Computed values

compound  symmetry  functional  remark  energy relative to the I-4 order [meV/atom]
ZnIn2Se4  Fmm2  PBEsol  -  1.536
In2GaAlN4  Ama2  LAK  doubtful: it includes the strain energy of another functional's geometry  30.34
cadmium indium telluride (CdIn2Te4)  P1  PET-MAD-S 1.6 (machine-learned potential)  -  10.97
SrCaZrTiO6  P4/n  MACE-MPA-0 (machine-learned potential)  -  3.126
HgIn2Te4  Ama2  r2SCAN  -  13.32
GaAl2BN4  I-42m  PET-OMat-S (machine-learned potential)  -  -23.87
MgGePb2N4  Aem2  r2SCAN  doubtful: it includes the strain energy of another functional's geometry  15.99